DFT results

trigonal C2Cs2Pd in P-3m1 was studied in DFT-LDA, where its bulk elastic modulus equals 38 GPa.
trigonal AlGaInP3 in P3m1 (on the lattice of InGaAlAs3) was studied in GGA-PBEsol, where its bulk elastic modulus equals 45 GPa.
Within PET-MAD-S 1.6+D3(BJ) (machine-learned potential), W2S3Te in P-3m1 (P3m1 order with 5% unlike pairs) is found to have a bulk elastic modulus of 59 GPa.
monoclinic CrN4TiZr2 in P2/m was studied in PET-OMat-S (machine-learned potential), where its bulk elastic modulus equals 222 GPa.